Computed values

Q: What does a fit to the RPA's screening (on r2SCAN's bands) give for TaNdCa$_2$O$_6$ (P2$_1$)?
A: The screening parameter μ is 1.41 Å⁻¹.

Q: What does a fit to the RPA's screening (on r2SCAN's bands) give for stannite-type SnMgCu$_2$S$_4$?
A: The screening parameter μ is 1.24 Å⁻¹.